When HgMnAl$_{4}$Se$_{8}$ (mercury manganese aluminum selenide) (P$\bar{4}$) is calculated with r²SCAN+rVV10, the closest Al–Se contact distance is 2.40 Å, the closest Mn–Se contact distance is 2.55 Å and the closest Hg–Se contact distance is 2.65 Å.

When Sr$_{3}$Ga$_{2}$Ge$_{2}$ (strontium gallium germanide) (C2/m) is calculated with r2SCAN, the closest Ga–Ge contact distance is 2.52 Å and the closest Sr–Ga contact distance is 3.20 Å.

When K$_{2}$SrGaBr$_{5}$ (potassium strontium gallium bromide) (Cmc2$_{1}$) is calculated with r²SCAN+rVV10, the closest Ga–Br contact distance is 2.88 Å, the closest Sr–Br contact distance is 2.97 Å and the closest K–Br contact distance is 3.22 Å.

We ran r2SCAN on Sr2AgGa3Ge4 (P-4m2) and found that its closest Ga–Ge contact distance is 2.49 Å, its closest Ag–Ge contact distance is 2.67 Å and its closest Sr–Ag contact distance is 3.43 Å.

We ran r²SCAN+rVV10 on SrAu2GeSe4 (I222) and found that its closest Ge–Se contact distance is 2.39 Å, its closest Au–Se contact distance is 2.44 Å and its closest Sr–Se contact distance is 3.16 Å.

When intermetallic CsKYb$_{2}$Bi$_{2}$ (P4mm) is calculated with r²SCAN+rVV10, the closest Yb–Bi contact distance is 3.19 Å, the closest Cs–Bi contact distance is 3.79 Å and the closest K–Bi contact distance is 3.84 Å.

When Ba$_{2}$ZnCoO$_{2}$Te$_{2}$ (P3m1) is calculated with r²SCAN+rVV10, the closest Co–O contact distance is 1.84 Å, the closest Zn–O contact distance is 1.88 Å, the closest Ba–O contact distance is 2.58 Å, the closest Co–Te contact distance is 2.65 Å and the closest Zn–Te contact distance is 2.69 Å.

We ran r²SCAN+rVV10 on CeAgI$_{4}$ (cerium silver iodide) (P2/m) and found that its closest Ag–I contact distance is 3.03 Å and its closest Ce–I contact distance is 3.10 Å.

We ran r²SCAN+rVV10 on TlGaGeTe$_{3}$ (Cmcm) and found that its closest Ga–Te contact distance is 2.59 Å, its closest Ge–Te contact distance is 2.97 Å and its closest Tl–Te contact distance is 3.48 Å.

We ran r²SCAN+rVV10 on C$_{9}$H$_{11}$Cl$_{3}$N$_{2}$O$_{3}$ (P$\bar{1}$) and found that its closest C–Cl contact distance is 1.78 Å.

When Na$_{2}$Ga$_{2}$SeS$_{2}$ (C2/m) is calculated with r2SCAN, the closest Ga–S contact distance is 2.33 Å, the closest Ga–Se contact distance is 2.47 Å, the closest Na–S contact distance is 2.86 Å and the closest Na–Se contact distance is 2.94 Å.

We ran r2SCAN on intermetallic Mg$_{6}$In$_{5}$Sn (Immm) and found that its closest Mg–In contact distance is 3.13 Å and its closest Mg–Sn contact distance is 3.15 Å.

We ran r²SCAN+U on CaTaWO$_{6}$ (calcium tantalum tungsten oxide) (P4$_{2}$nm) and found that its closest W–O contact distance is 1.91 Å, its closest Ta–O contact distance is 1.94 Å and its closest Ca–O contact distance is 2.22 Å.

We ran r²SCAN+rVV10 on Cs2KTaTe4 (I-42m) and found that its closest Ta–Te contact distance is 2.62 Å, its closest K–Te contact distance is 3.43 Å and its closest Cs–Te contact distance is 3.73 Å.

When intermetallic MgZn$_{3}$Al$_{2}$ (C2/c) is calculated with r2SCAN, the closest Zn–Al contact distance is 2.75 Å and the closest Mg–Al contact distance is 2.82 Å.

When Rb$_{2}$CaP$_{2}$O$_{6}$ (R$\bar{3}$m) is calculated with r2SCAN, the closest P–O contact distance is 1.53 Å, the closest Ca–O contact distance is 2.34 Å and the closest Rb–O contact distance is 2.99 Å.